Computed values

Calculations on SrFe2(SO3)4 [P2/m, no. 10] with r²SCAN+U yield a ΔE to next VB (same spin) of 0.00 eV.
With DFT-HSE06, we obtain for K2AuBi [Cmcm, no. 63] a computed band gap of 1.45 eV.
Calculations on CuZn2 [Pnma] with DFT-r2SCAN yield an average QTAIM atomic volume of Cu of 13.0 Å³ and an average QTAIM atomic volume of Zn of 12.9 Å³.
With r²SCAN+rVV10, we obtain for NaInGa2Br8 [P-3, no. 147] a NN Ga–Br separation of 2.33 Å, a NN Na–Br separation of 2.90 Å and a NN In–Br separation of 3.80 Å.
Calculations on TlIn2GaSe4 [I222] with DFT-HSE06 yield a computed band gap of 0.58 eV.
With DFT-r2SCAN, we obtain for C12H8CdN2O3S2 [P-1] a r²SCAN energy gap without spin-orbit interaction of 2.60 eV.
Calculations on Ti6GaSb2 [P-62m, no. 189] with DFT-r2SCAN yield a R(450 nm) of 51 %, a R(550 nm) of 44 %, a R(633 nm) of 50 % and a R(650 nm) of 52 %.
With DFT-HSE06, we obtain for BaZnMoF7 [P21/c, no. 14] a computed min. direct gap of 4.53 eV.
Calculations on In2CrBr8 [C2/m, no. 12] with r²SCAN+U+rVV10 yield a volume per atom of 32.4 Å3/atom.
Calculations on CrFe6Ge [Pm-3, no. 200] with DFT-r2SCAN yield an ε″ (interband, 3 eV) of 16 and an ε″ (interband, 5 eV) of 7.6.
With DFT-r2SCAN, we obtain for CsAsOF4 [P21/c, no. 14] a ratio of bulk to shear moduli (K/G) of 2.15, a speed of sound (longitudinal) of 2.68 km s⁻¹, a sound velocity vT (shear mode) of 1.44 km s⁻¹, a mean sound speed of 1.60 km s⁻¹, a Debye temperature TD of 186 K and a minimum lattice thermal conductivity κ_min of 0.47 W m⁻¹ K⁻¹.
Calculations on SrMg3Cl8 [R-3m] with r²SCAN+rVV10 shifted to the HSE06 gap yield a refractive index n (λ → ∞) of 1.65, an electronic dielectric constant of 2.72, an optical constant n at 589 nm of 1.67, a long-wavelength Δn of 0.012, a refractive-index anisotropy at 589 nm of 0.013 and a constringence of 51.